Computed values

Compound; Space group; Case; expt.; Theory; Remark; Result
tetragonal perovskite SrRuO3; I4/mcm; +2% uniaxial strain along [001], other dimensions held; -; MACE-MPA-0 (machine-learned potential); without LO-TO splitting; highest Γ-point phonon frequency 565 1/cm
KTl2TaO4; Cm; -0.5% biaxial strain in the (001) plane; -; DD-RSH-CAM; -; calculated band gap E_g 4.7 eV
MgIn3Ga2O8; Imm2; -; -; HSE06 hybrid DFT; -; calculated band gap E_g 0.0 eV
PbHg2ZnTe4; Pmm2; -; -; MACE-MPA-0 (machine-learned potential); -; min. optical phonon freq. at Γ (imag. as negative) 17.93 1/cm
Ta2GaC; R3m; -; -; DFT (PBEsol); -; bulk modulus K 213 GPa
In2GaAl3P6; P31m; -; -; SevenNet-l3i5 (machine-learned potential); -; "arithmetic mean of the Voigt and Reuss shear moduli 37.13 GPa; Young's modulus (Voigt–Reuss–Hill average) 94.47 GPa; C11 121.4 GPa; C12 45.78 GPa; C13 35.93 GPa; C33 144.8 GPa"
CrB-type YGe; -; -1.2% uniaxial strain along [100]; -; PET-OMat-S (machine-learned potential); -; volume 23 Å³/atom
TiAgGa; Amm2; -; -; HSE06 hybrid DFT; -; calculated band gap E_g 0.0 eV
CsRb3K2Tl2Te4; Pm; -; -; PBE0-1/3; without LO-TO splitting; highest Γ-point phonon frequency 124 1/cm
CaWO3; R-3c; -; -; DFT (PBEsol); -; bulk modulus K 196 GPa
LuSbO4; Cmmm; -; -; DFT (PBEsol); -; "arithmetic mean of the Voigt and Reuss shear moduli 84.29 GPa; Young's modulus (Voigt–Reuss–Hill average) 218.4 GPa; ν (Hill average) 0.295; longitudinal wave velocity of the polycrystalline aggregate 6.120 km s⁻¹; transverse acoustic velocity v_T in polycrystalline form 3.298 km s⁻¹"
GeSi2; I-4m2; -3% biaxial strain in the (001) plane; -; GFN1-xTB (tight binding); -; "total energy per atom referenced to zero strain 16.67 meV/atom; ⟨σ_∥⟩ (tension positive) -4.051 GPa"
In2GaF5; I4mm; +1% uniaxial strain along [110]; -; r2SCAN+rVV10; -; min. optical phonon freq. at Γ (imag. as negative) 49.36 1/cm
Mg6CdZnS8; P4/mmm; -; -; TASK; -; harmonic mean of the directional hole effective masses 0.437 m₀
Ti3VC2Si2; P3m1; -; -; DFT (PBEsol); -; resistivity ρ at 300 K 27 uOhm cm
In2GaP2As; C2; -; -; r2SCANh; -; calculated band gap E_g 1.5 eV
TaAu; P4/nmm; -; -; EAM (force field); doubtful: it relaxed to a cell whose proportions differ from the given one's by over 8%; volume 18 Å³/atom
Cd3Hg2Te5; R3m; -; -; HSE06 hybrid DFT; -; volume 35 Å³/atom
Na3SeO4H; P-43m; -; -; SG4; -; volume 15 Å³/atom
CaCu2Al3; P6/mmm; -; -; DFT (PBEsol); -; "min. optical phonon freq. at Γ (imag. as negative) 114.4 1/cm; phonon-induced electrical resistivity parallel to the basal plane at 300 K 10.35 uOhm cm; phonon-limited electrical resistivity ρ_c at 300 K 7.474 uOhm cm; e-ph coupling constant 0.249; 300 K electron mean free path 16.87 nm"
TiGeO4; P21212; -; -; PET-OMat-S (machine-learned potential); -; volume 10 Å³/atom
Ta5Sn; Cmmm; -; -; DFT (PBEsol); without LO-TO splitting; highest Γ-point phonon frequency 212 1/cm
Ag2TiInO4; C2/m; -; -; DFT (PBEsol); not the ground state; "volumetric mass density 6.819 g/cc; mean nearest-neighbor separation 2.076 Å; cell length a 5.438 Å; unit-cell edge length b 3.131 Å; c-axis lattice parameter 12.65 Å; conventional unit-cell parameter β 90.06 deg"
Te; P3121; -; band gap = 0.33 eV (298 K); GW (G0W0 from r2SCAN); -; calculated band gap E_g 1.1 eV
ScAl2GaN4; Pmm2; -; -; DFT (PBEsol); -; Debye temperature derived from elastic moduli 650.1 K
LiZrRuAs; F-43m; -; -; r2SCAN meta-GGA; -; calculated minimum vertical band gap 1.566 eV
Mg2BrI3; Pm; +3% uniaxial strain along [010], other dimensions held; -; HSE06+D3; without LO-TO splitting; highest Γ-point phonon frequency 267 1/cm
BeHg4Se5; I-4; +1% biaxial strain in the (001) plane; -; r2SCAN meta-GGA; -; "total energy per atom referenced to zero strain 0.821 meV/atom; ⟨σ_∥⟩ (tension positive) 0.497 GPa"
BaSrBi10; C2/m; +6.75% shear strain between [010] and [100]; -; vdW-DF2; -; calculated band gap E_g 0.0 eV
ZnGeAs2; R3m; -; -; r2SCAN meta-GGA; -; "N(E) within ~0.2 eV of E_F 0.126 states/eV per atom; intraband plasma energy for polarisation parallel to the c axis 1.263 eV; mean ρ_0 × λ over crystal directions 92.87 10⁻¹⁶ Ω m²; ab-plane ρ × λ 79.57 10⁻¹⁶ Ω m²; ρ × λ parallel to the c axis 139.5 10⁻¹⁶ Ω m²"
In3SbP3As; Amm2; -; -; r2SCAN+rVV10; -; volume 25 Å³/atom
W2CoIr3; R-3m; -; -; SevenNet-0 (machine-learned potential); not the ground state; E_f -0.1 eV atom⁻¹